First-principles data

PBEsol run on amorphous HfO2 sandwiched between TaN(001) electrodes, with extra oxygen at an areal density of 4.8 atoms/nm², interface-2 (remark: one small model of the interface; the same calculation in HSE06 failed its lab check) finished: electron barrier from the Fermi level to the oxide's CBM = 0.93 eV
HSE06 run on a stack of monoclinic HfO2(001) between TaC(001) electrodes, interface 2 (remark: one small model of the interface; this method failed its lab check) finished: electron barrier from the Fermi level to the oxide's CBM = 0.99 eV